Simulation summary

Q: What does PBEsol on rescaled r2SCAN geometries give for interstitial H paired with interstitial N in cubic Ir in Fm3̄m (separated by 3.27 Å, 1 host atom adjacent to both, 6 Ir around H, 4 Ir around N, 108-site supercell) (remark: not checked against measurements)?
A: The binding energy (positive for attraction) is -0.043 eV.

Q: What does PBEsol on r2SCAN geometries give for Ta substituting for Ti in amorphous Ti₃₅Al₁₅N₅₀ (averaged over sites) (remark: not checked against measurements; a learned potential made the glass; some hops don't start from their lowest state; sites were chosen for an easy hop of the host's atom)?
A: The solute–vacancy binding energy for an adjacent Ti vacancy (positive = attraction) is 0.12 eV.